First-principles data

crystal & symmetry & functional & calculated widest gap near the Fermi level [eV] & calculated gap between filled and empty levels [eV] \\
\hline
GeO8TiZr2 & P1 & HSE06 & 4.709 & 4.709 \\